Simulation summary

compound, space group, system, theory, "nearest-neighbor distance of Fe in bulk, q = 0 [Å]", Löwdin partial charge of Fe in the bulk for the 0 charge state [e], "Hirshfeld μ(Fe), bulk site, charge state 0 [μB]", "ΔV_rel (bulk, q = 0) [Å3]"
AlN, P63mc, "Fe on Al's site at the perfect basal screw dislocation, Burgers vector 1/3⟨11-20⟩, line along ⟨11-20⟩, core structure: shuffle set, in the middle of a six-membered ring, one defect per 12.4 Å of line", r2SCAN, 1.96, 1.58, 3.89, 2.6